Calculated properties

* orthorhombic BiNbO<sub>4</sub> [Cmc2<sub>1</sub>, no. 36], +1.5% isotropic strain within the (001) plane: HSE computed band gap 3.62 eV; vs expt.: unstrained BiNbO4 (phase not stated): band gap 2.6 eV